Q: What does PBEsol ΔSCF on r2SCAN geometries give for the beryllium–vacancy complex (Be(Ga)–v(O)) in β-gallium(III) oxide (charge -1, on the O site with 3 Ga at 1.84 to 1.94 Å and the Ga site with 6 O at 1.94 to 2.07 Å, atom: Be with 3 O at 1.58 to 1.61 Å, part of the defect) (remark: such values missed their lab check, which had only other elements)?
A: The core-level Be 1s binding-energy shift (relative to Be on Ga's site at charge -1) is 0.58 eV.

Task: estimate the PBEsol ΔSCF on r2SCAN geometries result for beryllium incorporated on the hafnium sublattice in monoclinic hafnia in No. 14 (charge 0, atom: Be with 3 O at 1.54 to 1.62 Å and 1 Hf at 2.78 Å, part of the defect) (remark: such values missed their lab check, which had only other elements; metastable, as the same atoms form a lower defect).
Answer: core-level Be 1s binding-energy shift (relative to Be on Hf's site at charge -2) 0.84 eV